{"compound": "C14H16N6O2", "space_group": "Cc", "method": "r²SCAN+rVV10", "formation energy relative to the convex hull [meV per atom]": 278, "E_coh [eV per atom]": 4.79, "volumetric mass density [g/cm3]": 1.41}
{"compound": "Cd3F8Zn", "space_group": "Pm-3m", "method": "r2SCAN", "energy separation between the two highest valence bands [eV]": 0.00}